First-principles data

Y11WF36 (P1); DFT-r2SCAN; formation energy per atom -4.24 eV/atom
monoclinic Mn2V3O8 (C2/m); DFT-HSE06; formation energy per atom -2.42 eV/atom
trigonal Nb2Mo2AlC3 (P3m1), NSP calculation; DFT-r2SCAN; formation energy per atom -0.40 eV/atom
orthorhombic HfAsSe (Immm); r²SCAN+rVV10; formation energy per atom -1.22 eV/atom